| crystal | space group | system | method | resistivity ρ at 300 K [uOhm cm] |
|---|---|---|---|---|
| NbPt2 | Immm | - | DFT-PBEsol | 11.1 |
| CaAgGa2Si | Imm2 | on the lattice of CaCuGa2Si | DFT-PBEsol | 11.9 |
| L12 NiAu3 | - | - | DFT-PBEsol | 4.3 |
| Mo7Ir | Pm-3 | - | DFT-r2SCAN | 31.8 |
| MgScCuPt | P4mm | - | DFT-r2SCAN | 14.6 |
| Hf2VAu | P4/mmm | lattice fixed to that of Ti2VAu | DFT-r2SCAN | 22.8 |
| Hf4AsGaN2 | P-6m2 | - | DFT-PBEsol | 40.3 |
| Y2ScAg3 | P4/mmm | - | DFT-r2SCAN | 21.1 |
| TiZrSb | I4mm | - | DFT-PBEsol | 45.8 |
| Mo4AlPt3 | Amm2 | - | DFT-r2SCAN | 44.0 |
| Ti3VAl2N2 | P3m1 | - | DFT-PBEsol | 28.2 |
| LaYPtPd | Amm2 | - | DFT-PBEsol | 19.6 |
| Zr2CO | R-3m | -1% uniaxial strain along [0001] | DFT-PBEsol | 14.9 |
| CaLa2PtAl3Ge2 | Amm2 | - | DFT-r2SCAN | 129.8 |
| NbRu4Al3 | Pmmm | - | DFT-r2SCAN | 12.7 |
| SrMgCu | P4/nmm | - | DFT-PBEsol | 15.5 |